Computed values

Calculations on a (111)-oriented NiPt₃Si₄ surface in Pm, monoclinic (NM calculation) with r2SCAN yield a surface energy of 1.40 J/m².
With r2SCAN, we obtain for a (201)-oriented Lu₂InSi₂ surface in P4/mbm, tetragonal a surface energy of 1.03 J/m².
Calculations on a (10-11)-oriented HoErOs₄ surface in P6₃mc, hexagonal with r2SCAN+rVV10 yield a surface energy of 2.73 J/m².
Calculations on a (100)-oriented C₁₂As₄N₁₂BrF₃₁ surface in P1, triclinic with r2SCAN+rVV10 yield a surface energy of 0.11 J/m².
With r2SCAN, we obtain for a (11-20)-oriented Ba₃Pt₄Au₁₁ surface in P-62m, hexagonal a surface energy of 1.01 J/m².
With r2SCAN, we obtain for the (211) surface of BeSnP2 in I-42d (remark: may be polar) a surface energy of 1.07 J/m².
Calculations on a (111)-oriented AgNbO₂F₂ surface in Cmmm, orthorhombic with r2SCAN (remark: perhaps lowered by a distortion) yield a surface energy of 0.41 J/m².
Calculations on a (211)-oriented BaCdH₄ surface in Pnma, orthorhombic with r2SCAN (remark: perhaps lowered by a distortion) yield a surface energy of 0.35 J/m².
With r2SCAN, we obtain for a (101)-oriented SrSc₂Hf₂N₅ surface in C2/m, monoclinic a surface energy of 1.09 J/m².
With r2SCAN, we obtain for a (10-11)-oriented TlBa₄InTa₂O₁₂ surface in R-3, rhombohedral a surface energy of 1.17 J/m².
Calculations on the (210) surface of CaCdIn4Se4S4 in F-43m with r2SCAN+rVV10 (remark: perhaps lowered by a distortion) yield a surface energy of 0.52 J/m².
Calculations on the (100) surface of CdZnGe2As4 in I-4 with r2SCAN yield a surface energy of 0.66 J/m².
Calculations on the (111) surface of WRu2Ir in P4/mmm with r2SCAN yield a surface energy of 2.80 J/m².
Calculations on a (13-1)-oriented ZrNbGaGe₃ surface in C2, monoclinic with r2SCAN yield a surface energy of 1.52 J/m².
With r2SCAN, we obtain for a (130)-oriented Ba₂BiVO₆ surface in Cmc2₁, orthorhombic a surface energy of 0.42 J/m².
Calculations on a (001)-oriented NbZnGaAl surface in I-4m2, tetragonal with r2SCAN yield a surface energy of 1.70 J/m².